1. amorphous Ga-Zn oxide (Ga:Zn = 2:1), Ga atom (bonded to 4 O; 3.27 Å from the defect) at an O vacancy (charge +2; the missing O was bonded to 3 Ga; nearest metals Ga at 1.7 Å, Ga at 1.9 Å, Ga at 2.5 Å, Ga at 3.3 Å and Zn at 3.3 Å): LAK on r²SCAN geometries (remark: such values missed their lab check; a learned potential made the glass; includes a lasting rearrangement of the glass) quadrupole coupling C_Q of ⁷¹Ga 20.5 MHz
2. H at the Σ13 (510)[001] symmetric tilt grain boundary in bcc W, 1.3 solute atoms per nm²: GGA-PBEsol (remark: the same calculation in r2SCAN missed its lab check) segregation energy from its most stable site in bulk W (negative if bound) (most stable site) -1.28 eV
3. Ta2C in P-3m1, No. 164, point defect Ca_Ta: optB86b-vdW on r²SCAN geometries (remark: not checked against measurements) solution energy (against bulk Ca and bulk Ta) 3.31 eV
4. o-HfO2 in Pca2_1, No. 29, C_O-F_O, charge +2, spin 1/2, on the O site with 3 Hf at a mean 2.10 Å and the O site with 3 Hf at a mean 2.10 Å, about C1 symmetry, nucleus: O with 4 Hf at 2.12 to 2.23 Å, 4.61 Å from the atom with the most spin: r²SCAN on HSE06 geometries (remark: the electron may be partly the host's own) quadrupole coupling eQVzz/h of ¹⁷O -1.58 MHz, net spin on the atom (in its Voronoi cell) 0.010 electrons
5. gas-phase dissociative ionization e⁻ + NbF5(NCMe) → NbF4(NCMe)⁺ + F + 2 e⁻, NCMe: acetonitrile: B2GP-PLYP-D3(BJ)//ωB97X-D3(BJ) (remark: not checked against measurements) thermochemical threshold energy at 0 K 12.13 eV
6. cleavage of the Ge–O bond by H3PO4 in water for the Ge(OH)3-OSiH3 cluster model of oxidized SiGe, with 1 more explicit water and 1 M etchant, adduct-forming associative path: ωB97M-V/SMD//B3LYP-D4 (remark: this method missed its lab check; the change with temperature is unreliable) Gibbs energy barrier at 80 °C (largest rise from the reactants or any minimum reached first) 54.5 kJ/mol, log10 of the Eyring rate per bond in s⁻¹ (80 °C, 1 mol/L of etchant) 4.8, Gibbs energy barrier at 160 °C (largest rise from the reactants or any minimum reached first) 72.7 kJ/mol, log10 of the Eyring rate per bond in s⁻¹ (160 °C, 1 mol/L of etchant) 4.2
7. chlorine-terminated Ge(001)-2×1 surface, reaction P(SiH3)3(g) + Cl* → P(SiH3)2* + SiH3Cl(g) (exchange with a surface group; the two bonds swap partners) at a surface Ge atom, A = 2.56 nm² per surface cell: ωB97M-V//r²SCAN+rVV10 with a CCSD(T) cluster correction (remark: not checked against measurements; includes a rearrangement after desorption) overall barrier (largest rise from any state to a later one, desorption included) 0.55 eV
8. a-InGaZnO (In:Ga:Zn = 3:2:1), Zn atom (bonded to 3 O and 1 H; to 4 O without the defect; 1.81 Å from the defect) at an O vacancy holding one H (charge -1; as H on metal; the missing O was bonded to 2 In, 1 Ga and 1 Zn; nearest metals Zn at 1.8 Å, Ga at 2.0 Å, In at 2.2 Å, In at 2.6 Å and In at 3.3 Å): LAK on r²SCAN geometries (remark: such values missed their lab check; a learned potential made the glass; it may ionize in a larger cell; metals trap two of the electrons, and in HSE06 such forms are almost never as stable as charge +1; includes a lasting rearrangement of the glass) quadrupole coupling C_Q of ⁶⁷Zn 30.0 MHz
9. neutral complex [Sn(H3SiO4)2(H2O)2] in water, seesaw, singlet, ligand bound by 2 O, protonated at O ×6; ligand, in any protonation state: silicate: B3LYP-D4/C-PCM with no outer waters highest harmonic wavenumber 3824 cm-1
10. HF2⁻-mediated W–O bond scission in the WO3 model cluster WO2(OH)-OWO2OH in water, explicit solvation by 3 further H2O, 1 mol dm⁻³ etchant, mechanism in which the metal first coordinates the new ligand: LC-ωPBE-D3(BJ)/SMD//B3LYP-D4 (remark: this method missed its lab check; the metal has fewer neighbors than in many solids, so may react far more easily than its film; the metal may hold too few waters; ωB97M-V's barriers on metals are below measured ones; forms with a further bridge, which can be much lower, were left out) Gibbs energy barrier at 25 °C (largest rise from the reactants or any minimum reached first) 53.5 kJ/mol, log10 of the Eyring rate per bond in s⁻¹ (25 °C, 1 mol/L of etchant) 3.4
11. diamond cubic Si in Fd-3m, No. 227, Pt_Si-Sn_Si, charge -1, spin 1/2, about C1 symmetry, nucleus: Pt with 3 Si at 2.31 Å and 1 Sn at 2.56 Å, part of the defect and with the most spin: DD-PBE0 on HSE06 geometries (remark: sensitive to the k-mesh) net spin on the atom (in its Voronoi cell) 0.208 electrons
12. a-InGaZnO (In:Ga:Zn = 4:1:1), nearest metal to an H on metal at an O vacancy holding two H (charge 0): r²SCAN (remark: such values missed their lab check, which had only other elements; a learned potential made the glass; some sites include a lasting rearrangement of the glass) size of the quadrupole coupling C_Q of ¹¹⁵In (mean over 10 sites where that is In) 225 MHz, size of the quadrupole coupling C_Q of ¹¹⁵In (lowest of 10 sites where that is In) 75 MHz, size of the quadrupole coupling C_Q of ¹¹⁵In (highest of 10 sites where that is In) 306 MHz, scatter (1σ) of the size of the quadrupole coupling C_Q of ¹¹⁵In (over 10 sites where that is In) 65 MHz, size of the quadrupole coupling C_Q of ¹¹⁵In (mean over the 4 sites where it's bonded to 4 O and 1 H) 260 MHz, size of the quadrupole coupling C_Q of ¹¹⁵In (mean over the 5 sites where it's bonded to 5 O and 1 H) 195 MHz